{"compound": "LiAg₃Pd₂H₄", "space_group": "Amm2", "method": "DFT-r2SCAN", "remark": "doubtful", "avg. NN distance (Li) [Å]": 2.118}